formula & case & method & remark & Fermi level referenced to the CBM in the charged, jellium-compensated undoped cell with as many conduction electrons [eV] \\
\hline
ZnTe (F-43m) with Cl on 1.56% of the Te sites (2.8×10²⁰ cm⁻³) & periodic array of neutral dopants, at the undoped r2SCAN+rVV10 lattice, no spin-orbit coupling & DFT-r2SCAN & not checked against measurements; the sampled k-points may miss some valleys & 0.485 \\
γ-InSe:Br (R3m) with 2% of Se replaced by Br (3.4 × 10^20 cm^-3) & bulk layered structure, periodic neutral dopants, site beside 3 In in the upper half of the layer (along z), host r2SCAN+rVV10 lattice, Wyckoff site symmetry 3m, SOC off & r2SCAN on r2SCAN+rVV10 geometries & not checked against measurements; another form is close in energy, and other methods may prefer it; the sampled k-points may miss some valleys & 0.724 \\